Calculated properties

Sc2InN3 (P-3m1, no. 164) by GGA-PBEsol => m_e* 0.51 m_0
InAl3P2As2 (Pmm2), -0.8% uniaxial strain along [100] by r²SCAN => m_e* 0.30 m_0
Ga4Al2P5As (Cm), +2% biaxial strain in the (001) plane, other dimensions held by RPBE => m_e* 0.11 m_0
ZrO2 (Pca21), +0.5% biaxial strain in the (001) plane by GGA-PBE (remark: doubtful) => m_e* 1.96 m_0
ordered TlCl0.5Br0.5 (P4mm, no. 99), constrained to the Cs2ClBr lattice by GGA-PBE => m_e* 0.71 m_0
ordered La4N2S1.5Se1.5 (Pm, no. 6) by revPBE => m_e* 0.89 m_0
CaZn3O4 (I-42m, no. 121) by TPSS => m_e* 0.26 m_0
In2AlPAs2 (Imm2, no. 44), shear strain of +1.5% between the [010] and [001] directions by GGA-PBEsol => m_e* 0.05 m_0